We ran WC on Pb₃GeSn₂(112̄0) surface in No. 156 (7.1 Å film) and found that its electron affinity χ is 3.9 eV.
We ran r²SCAN on a neutral Si monovacancy (V_Si) (5-fold site) in zinc metasilicate in No. 8 (30-atom cell, from the pure elements) (remark: doubtful: it includes the strain energy of another functional's geometry) and found that its formation energy E_f is 10.8 eV.